DFT results

Within r2SCAN meta-GGA, a Zn atom (bonded to 4 O; 3.01 Å from the defect) at two interstitial H from a split H2 (charge 0; as one H on metal and a hydroxyl; the metals nearest to either H are Zn at 1.7 Å, Zn at 1.8 Å, Zn at 2.2 Å, In at 2.6 Å and In at 2.8 Å) in amorphous In-Ga-Zn oxide (In:Ga:Zn = 2:1:3) (remark: such values missed their lab check; a learned potential made the glass; the sign means little, as η is near 1) is found to have a ⁶⁷Zn quadrupolar coupling constant C_Q of -17.8 MHz and a quadrupole asymmetry parameter η of 0.95.
Within LAK on r²SCAN geometries, a Zn atom (bonded to 4 O; 3.91 Å from the defect) at an O vacancy holding two H (charge +2; as one H on metal and a hydroxyl; the missing O was bonded to 2 Ga and 1 Zn; nearest metals Zn at 1.7 Å, Ga at 1.8 Å, Ga at 3.0 Å, Ga at 3.1 Å and Ga at 3.6 Å) in a-Ga-Zn-O (cation ratio Ga:Zn = 1:1) (remark: such values missed their lab check; a learned potential made the glass; includes a lasting rearrangement of the glass) is found to have a ⁶⁷Zn quadrupolar coupling constant C_Q of -20.2 MHz.
Within r2SCAN meta-GGA, a Zn atom (bonded to 4 O; 2.13 Å from the defect) at an O vacancy (charge +2; the missing O was bonded to 1 In and 3 Zn; nearest metals Zn at 2.1 Å, Zn at 2.1 Å, In at 2.5 Å, Zn at 2.8 Å and In at 3.3 Å) in a-In-Zn-O (cation ratio In:Zn = 1:3) (remark: such values missed their lab check; a learned potential made the glass) is found to have a ⁶⁷Zn quadrupolar coupling constant C_Q of -19.8 MHz and a quadrupole asymmetry parameter η of 0.75.
Within r2SCAN meta-GGA, a Zn atom (bonded to 5 O; to 6 O without the defect; 3.60 Å from the defect) at an O vacancy holding one H (charge +1; as H on metal; the missing O was bonded to 3 Ga; nearest metals Ga at 1.7 Å, Ga at 2.1 Å, Ga at 3.0 Å, Ga at 3.0 Å and Zn at 3.1 Å) in amorphous Ga-Zn oxide (Ga:Zn = 2:1) (remark: such values missed their lab check; a learned potential made the glass) is found to have a ⁶⁷Zn quadrupolar coupling constant C_Q of 18.3 MHz and a quadrupole asymmetry parameter η of 0.70.
A Zn atom (bonded to 4 O at 1.93 to 1.99 Å) in amorphous multicomponent oxide with In, Ga and Zn cations in a mole ratio of 5:1:6 (defect-free, melt-quenched sample 6) was studied in LAK on r²SCAN geometries (remark: such values missed their lab check; a learned potential made the glass), where its ⁶⁷Zn quadrupolar coupling constant C_Q equals 26.8 MHz.
A Zn atom (bonded to 4 O; to 5 O without the defect; 3.54 Å from the defect) at an O vacancy holding one H (charge +1; as H on metal; the missing O was bonded to 1 In and 3 Zn; nearest metals Zn at 1.9 Å, Zn at 2.0 Å, In at 2.3 Å, Zn at 2.6 Å and Zn at 3.4 Å) in a-In-Zn-O (cation ratio In:Zn = 1:2) was studied in r2SCAN meta-GGA (remark: such values missed their lab check; a learned potential made the glass), where its ⁶⁷Zn quadrupolar coupling constant C_Q equals -23.5 MHz and its quadrupole asymmetry parameter η equals 0.61.
Within LAK on r²SCAN geometries, a Zn atom (bonded to 4 O at 1.95 to 2.13 Å) in InGaZnO4 quenched into the amorphous state at 3 K ps⁻¹ (defect-free, melt-quenched sample 6) (remark: such values missed their lab check; a learned potential made the glass) is found to have a ⁶⁷Zn quadrupolar coupling constant C_Q of -18.9 MHz.
Within r²SCAN with semicore states, a Zn atom (bonded to 4 O at 1.94 to 2.03 Å) (the 3rd highest in coupling of 3 such) in a-In-Zn-O (cation ratio In:Zn = 1:5) (defect-free, melt-quenched sample 6) (remark: such values missed their lab check; a learned potential made the glass) is found to have a ⁶⁷Zn quadrupolar coupling constant C_Q of 13.1 MHz.